Calculated properties

Crystal; Case; Method; Electron affinity [eV]
SnO; sheet, +1.6% biaxial strain in its plane; HSE06@PBE; 2.77